Calculated properties

Formula, Method, Remark, Result
gas-phase reaction B(SMe)3 → B(SMe)2 + SMe, CCSD(T)//PBE0-D3(BJ), not checked against measurements, bond dissociation enthalpy at 298 K 410.3 kJ/mol
gas-phase reaction GaF(OH)2 → Ga(OH)2 + F, r²SCAN-D4//PBE0-D3(BJ), not checked against measurements, bond dissociation enthalpy at 298 K 509.3 kJ/mol
gas-phase reaction RuCpH(CO)2 → RuCpH(CO) + CO, r²SCAN-D4//PBE0-D3(BJ), this method missed its lab check, bond dissociation enthalpy at 298 K 269.1 kJ/mol
gas-phase reaction SnH3(SiMe3) → SnH3 + SiMe3, ωB97M-V//PBE0-D3(BJ), -, bond dissociation enthalpy at 298 K 289.5 kJ/mol; Gibbs energy of reaction at 298 K and 1 bar 241 kJ/mol; Gibbs energy of reaction at 500 K and 1 bar 207 kJ/mol; Gibbs energy of reaction at 700 K and 1 bar 174 kJ/mol
gas-phase reaction TaH5 → TaH4 + H, ωB97M(2)//PBE0-D3(BJ), not checked against measurements, bond dissociation enthalpy at 298 K 264.6 kJ/mol
gas-phase reaction ZrCl3(OPh) → ZrCl3 + OPh, ωB97M(2)//PBE0-D3(BJ), not checked against measurements, bond dissociation enthalpy at 298 K 415.7 kJ/mol
gas-phase reaction Hf(OMe)3(OEt) → Hf(OMe)3 + OEt, r²SCAN-D4//PBE0-D3(BJ), not checked against measurements, bond dissociation enthalpy at 298 K 459.2 kJ/mol
gas-phase reaction ZnH(NH2) → Zn(NH2) + H, ωB97M-V//PBE0-D3(BJ), -, bond dissociation enthalpy at 298 K 345.6 kJ/mol; Gibbs energy of reaction at 298 K and 1 bar 312 kJ/mol; Gibbs energy of reaction at 500 K and 1 bar 289 kJ/mol; Gibbs energy of reaction at 700 K and 1 bar 265 kJ/mol